DFT results

When the (110) triclinic BaAs2Te2Se6 surface (space group P-1, no. 2) (film thickness 13.0 Å) is calculated with HSE06, the mean nearest-neighbour distance is 2.522 Å, the distance between the top and bottom atomic planes of the slab is 11.79 Å and the minimum distance between any two atoms is 2.362 Å. When the (10-10) hexagonal YAgSn surface (space group P63mc, no. 186) (film thickness 12.1 Å) is calculated with r2SCAN, the WF is 4.52 eV. We ran PBEsol on Va_Ru⁰ in tetragonal V5RuSi2 (space group P-4m2, no. 115) (32 atoms/cell) and found that its D(E) averaged from about 0.4 eV below to about 0.4 eV above EF is 0.781 states/eV per atom. When the (010) orthorhombic CdZn4S3Te2 surface (space group Imm2, no. 44) (film thickness 8.1 Å) is calculated with r²SCAN+D3(BJ)-ATM, the electron affinity (EA) is 3.68 eV. When the (010) monoclinic Na2UO3 surface (space group C2/m, no. 12) (film thickness 5.1 Å) is calculated with PBEsol, the highest spin moment of any atom is 0.991 μ_B. When tetragonal ZnAl3 (space group P4/mmm, no. 123) is calculated with HSE06 (remark: doubtful), the Fermi-surface average of vF is 11.75 10⁵ m/s. We ran HSE06 on Cu_i⁰ in trigonal NaSnGaF6 (space group P312, no. 149) (27-site supercell, all Δμ = 0 relative to the elemental phases) and found that its energy of formation is 2.96 eV. We ran r²SCAN+SOC on v_Sn⁰ (site 1 of 6) in monoclinic ordered Sn0.6Ge0.4 (space group Cm, no. 8) (germanium-rich, 30 atoms/cell) (remark: doubtful: it includes the strain energy of another functional's geometry) and found that its energy of formation is 1.92 eV.